Task: estimate the r²SCAN+rVV10 result for the reaction Al-O + CH3OH → Al-OCH3 + H-O of one molecule with one Al-O bond in Al2O3 (amorphous) (at one 1.72 Å bond picked for a low product, with the attacked Al bonded to 4 O, and the leaving O to 3 Al at angles of 127° and 148° to the bond, in the product) (remark: a learned potential made the glass; other bonds change too; the molecule falls apart with no barrier; the attacked bond doesn't fully break).
Answer: distance from the attacked Al to the leaving O 1.78 Å, distance from the attacked Al to the molecule's O 1.85 Å, distance from the molecule's O to the transferred H 3.05 Å and distance from the leaving O to the transferred H 0.97 Å